Simulation summary

HSE gives In substituting for Si in Ge11Si (C2) (1 in 4) a calculated widest DOS gap near the Fermi level EF of 0.581 eV and a calculated electronic gap between occupied and empty levels of 0.000 eV.